First-principles data

Q: What does RS-DDH give for HfZr2C3 (P3m1, trigonal) (-0.8% biaxial strain parallel to (0001))?
A: The calculated smallest direct gap is 0.720 eV.

Q: What does DD-r2SCANH give for MgSe2 (Pnnm, orthorhombic)?
A: The calculated band gap is 2.28 eV.

Task: estimate the r2SCANh result for Zr3TiN4O2 (Cm, monoclinic) (remark: doubtful: the cell and its end members may not have kept one structure).
Answer: energy of mixing from Ti2N2O and Zr2N2O in the C2/m structure 0.936 meV/atom

Task: estimate the HSEsol result for TaNb2W3 (P2/m, monoclinic).
Answer: calculated band gap 0.00 eV

Task: estimate the rVV10 result for W4Se5STe2 (P1, triclinic) (remark: without LO-TO splitting).
Answer: top optical phonon 349 cm⁻¹

Q: What does DFT-PBEsol give for Li3SO4F (P-43m, cubic)?
A: The mean electronic relative permittivity is 2.470, the long-wavelength refractive index (mean over directions) is 1.572 and the birefringence (extraordinary less ordinary index) is 0.000.

Task: estimate the HSE06+D3 result for CBiO3 (R-3m).
Answer: lowest optical phonon at the zone centre (negative if imaginary) 35.81 cm⁻¹

Task: estimate the HISS result for CaYC4 (Cmmm, orthorhombic).
Answer: density of states within about 0.2 eV of the Fermi level 0.125 states/eV per atom

Task: estimate the DFT (r2SCAN) result for PdSnSb (F-43m, cubic) (with the lattice vectors of NiSnSb).
Answer: density of states within about 0.2 eV of the Fermi level 0.518 states/eV per atom and mean Fermi velocity 7.803 10⁵ m/s

Task: estimate the DFT (r2SCAN) result for GaAl2SbP2 (Cm).
Answer: mean distance from the Sb site to its 4 nearest neighbours 2.626 Å

Q: What does r2SCAN+rVV10 give for Cs2KZrOBr5 (I4mm, tetragonal)?
A: The energy of formation is -2.26 eV per atom.

Q: What does TM give for Ga2AlNP2 (P3m1, trigonal) (+3% biaxial strain parallel to (0001)) (remark: doubtful: the cell isn't fully relaxed)?
A: The calculated band gap is 0.00 eV.